Calculated properties

compound  space group  case  theory  remark  result
cubic GaP  F-43m, #216  Ga recoil, bonded to 4 P, 144-atom cell at 0 K, kicked along [-1 0.15 0.55], 46° from pointing at a bonded neighbour, on a line that passes 1.1 Å from the P atom 4.4 Å ahead, one trajectory after a recoil of 27.1 eV  r2SCAN molecular dynamics  -  displacement of the primary knock-on atom from its lattice site at 58.31 fs 3.43 Å; displacement of the primary knock-on atom from its lattice site at 85.65 fs 3.99 Å; displacement of the primary knock-on atom from its lattice site at 130.96 fs 4.89 Å; displacement of the primary knock-on atom from its lattice site at 196.35 fs 5.95 Å; displacement of the primary knock-on atom from its lattice site at 293.5 fs 6.14 Å; displacement of the primary knock-on atom from its lattice site at 436.8 fs 6.57 Å
GaN  P63mc  recoiling N atom, wurtzite structure, bonded to 4 Ga, 192-atom cell at 0 K, kicked about 3° off [11-20], 38° from pointing at a bonded neighbour, on a line that passes 0.2 Å from the N atom 3.2 Å ahead, one trajectory after a recoil of 15.7 eV  r2SCAN molecular dynamics  -  displacement of the primary knock-on atom from its lattice site at 26.91 fs 2.32 Å; displacement of the primary knock-on atom from its lattice site at 38.41 fs 2.52 Å; displacement of the primary knock-on atom from its lattice site at 59.07 fs 2.18 Å; displacement of the primary knock-on atom from its lattice site at 88.78 fs 2.52 Å; displacement of the primary knock-on atom from its lattice site at 130.89 fs 2.53 Å; displacement of the primary knock-on atom from its lattice site at 195.81 fs 2.33 Å
cubic GaSb  F-43m, #216  Ga recoil, bonded to 4 Sb, 144-atom cell at 0 K, kicked along [1 1 0.17], 28° from pointing at a bonded neighbour, on a line that passes 0.5 Å from the Ga atom 4.3 Å ahead, one trajectory after a recoil of 11.9 eV  r2SCAN molecular dynamics  -  displacement of the primary knock-on atom from its lattice site at 57.33 fs 2.09 Å; displacement of the primary knock-on atom from its lattice site at 89.05 fs 2.95 Å; displacement of the primary knock-on atom from its lattice site at 132.29 fs 3.75 Å; displacement of the primary knock-on atom from its lattice site at 199.79 fs 4.29 Å; displacement of the primary knock-on atom from its lattice site at 289.79 fs 4.92 Å; displacement of the primary knock-on atom from its lattice site at 439.79 fs 5.40 Å
InGaZnO₄  -  O recoil, layered, Ga/Zn-ordered structure, axes b < a < c, bonded to 3 In and 1 Zn, 182-atom cell at 0 K, kicked about 3° off [-100], 30° from pointing at a bonded neighbour, on a line that passes 1.1 Å from the In atom 1.9 Å ahead, one trajectory after a recoil of 17.2 eV  r2SCAN molecular dynamics  may be off, as a trajectory didn't conserve energy well  displacement of the primary knock-on atom from its lattice site at 28.41 fs 2.29 Å; displacement of the primary knock-on atom from its lattice site at 42.45 fs 2.68 Å; displacement of the primary knock-on atom from its lattice site at 62.72 fs 2.72 Å